First-principles data

crystal; space group; case; functional; remark; result
PtTiY; P-62m; -; DFT (PBEsol); -; average DOS within approximately ±0.4 eV of the Fermi level 1.071 states/eV per atom
Ni2CoSe4; C2/m; -; hybrid DFT (HSE06); -; calculated band-gap energy 0.00 eV
Ti4Nb3; P21/m; neutral Nb vacancy (site 1 of 3), 28-atom cell, Nb-rich; MACE-MPA-0 (machine-learned potential); -; ΔEf 1.91 eV
AlAg2Ti3; P4/mmm; -; DFT (PBEsol); -; "average DOS within approximately ±0.4 eV of the Fermi level 1.068 states/eV per atom; near-EF spin polarization 0.03 %; largest local magnetic moment (spin contribution) 0.172 μ_B"
Mo2WTaSe8; Imm2; Sc substitutional on Mo (Sc(Mo)), sublattice concentration 1/4; HSE06+D3(BJ); doubtful: it includes the strain energy of another functional's geometry; energy of substitution 0.04 eV
Y2Ge3N4O3; -; (100)-oriented film, ca. 8 Å thick, in the ordered crystal's own setting; MS-B86bl; -; E_vac − E_CBM 3.50 eV
PbZrO4(110); I4_1md; t_film = 9.8 Å; DFT (r2SCAN); -; surface formation energy 1.16 J m⁻²
Co3Ni3Cu; P63/m; -; EAM (force field); -; "GH 69.73 GPa; Hill-averaged Young's modulus 183.7 GPa; C11 281.2 GPa; C12 143.7 GPa; C13 93.07 GPa; C33 289.5 GPa"
In2TeSe; R-3m; P substituting for Se, 25% P; DFT (r2SCAN); doubtful: the k-mesh, or the interpolation on it, may be too coarse; average DOS within approximately ±0.4 eV of the Fermi level 0.355 states/eV per atom
BiCo2O6(11-20); P-31m; t_film = 7.3 Å; DFT (PBEsol); doubtful; workfunction 6.32 eV
MgCaPO4F; C2/c; neutral P vacancy (V(P)), 48-atom supercell; hybrid DFT (HSE06); -; "calculated largest spacing between adjacent energy levels near the Fermi level 3.003 eV; calculated E_gap (HOMO-LUMO) 2.125 eV; net μ_spin per cell 1 μ_B; largest local magnetic moment (spin contribution) 0.596 μ_B"
GaGeSe; C2/m; -; rVV10; -; cell volume per atom 25.4 Å^3/atom
Sr4MgZnSb4; Cm; -; DFT (PBEsol); -; cell volume per atom 32.1 Å^3/atom
Ca2PtAuN; P4/mmm; neutral Pt-on-Au antisite, 30-atom cell, from the pure elements; DFT (r2SCAN); -; ΔEf -0.03 eV
CoTeBr; C2/m; freestanding sheet, 1L nanosheet; r2SCAN+rVV10; -; "mean nearest-neighbour distance 2.495 Å; vertical distance between the top and bottom atoms 2.787 Å; lattice parameter a 3.582 Å; b-axis lattice constant 6.412 Å"
Fe4Mn(0001); R-3m; t_film = 8.0 Å; hybrid DFT (HSE06); doubtful: it includes the strain energy of another functional's geometry; surface formation energy 2.35 J m⁻²
CoAl2S4; I41/amd; P substituting for S, 1 in 16; hybrid DFT (HSE06); not the ground state; "calculated largest spacing between adjacent energy levels near the Fermi level 0.960 eV; calculated E_gap (HOMO-LUMO) 0.000 eV; net μ_spin per cell 11 μ_B; largest local magnetic moment (spin contribution) 2.558 μ_B"
MnBa2O4; I4/mmm; Cs substitutional on Ba (Cs(Ba)), sublattice concentration 1/10; DFT (PBEsol); not the ground state; "average DOS within approximately ±0.4 eV of the Fermi level 0.317 states/eV per atom; near-EF spin polarization 90.62 %; net μ_spin per cell 14 μ_B; largest local magnetic moment (spin contribution) 2.320 μ_B"
Sb2SnTe4Se; P1; -; HSE06+D3; -; "density 5.275 g/cm^3; mean nearest-neighbour distance 2.699 Å; lattice parameter a 6.803 Å; b-axis lattice constant 7.071 Å; c-axis lattice parameter 7.374 Å; average bond length from Se to its 2 closest atoms 2.572 Å"
Cu5Mg; F-43m; -; DFT (r2SCAN); -; average DOS within approximately ±0.4 eV of the Fermi level 0.343 states/eV per atom
Al2In3PSb4; Cm; -; MACE-MPA-0 (machine-learned potential); -; enthalpy of formation -0.16 eV per atom
Ru2WTa3; P4/mmm; -; WC; -; average DOS within approximately ±0.2 eV of the Fermi level 0.708 states/eV per atom
Zr5Ga3; -; (101) film, about 7 Å thick; DFT (r2SCAN); -; average DOS within approximately ±0.2 eV of the Fermi level 1.182 states/eV per atom
GaIr2Ca3; R-3c; neutral Ir vacancy (V(Ir)), 24-atom supercell; r2SCAN+SOC; -; average DOS within approximately ±0.4 eV of the Fermi level 0.520 states/eV per atom
Si4C; I41/amd; (110) surface, 9.9 Å film; DFT-LDA; -; workfunction 4.59 eV
Ba2Mg6Si2Ge; Amm2; -; DFT (r2SCAN); -; "density 3.189 g/cm^3; mean nearest-neighbour distance 2.874 Å; lattice parameter a 4.611 Å; b-axis lattice constant 14.66 Å; c-axis lattice parameter 8.466 Å; average bond length from Ge to its 5 closest atoms 2.800 Å"
GaAl4N5; Cm; neutral N vacancy (site 5 of 5), 50-atom cell, from the pure elements; DFT (r2SCAN); -; ΔEf 6.49 eV
AsP; P21/m; sheet, 2 layers; optB86b-vdW; -; valence band maximum below the vacuum level 5.48 eV
FeTlS2; C2/m; neutral S vacancy (V(S)) (site 1 of 2), 32-atom supercell; hybrid DFT (HSE06); -; "net μ_spin per cell 28 μ_B; largest local magnetic moment (spin contribution) 3.418 μ_B"
PdLi2Sb; F-43m; neutral Li vacancy (V(Li)) (next to 4 Li and 4 Sb), 32-atom host supercell, chemical potentials taken from the elemental phases; DFT (PBEsol); -; ΔEf 0.97 eV
ZnCdO2(010); Pna2_1; t_film = 6.9 Å; HSEsol; doubtful: it includes the strain energy of another functional's geometry; surface formation energy 0.97 J m⁻²
BiSF; P3m1; freestanding sheet, 1L nanosheet; r2SCAN+rVV10; doubtful; valence band maximum below the vacuum level 7.32 eV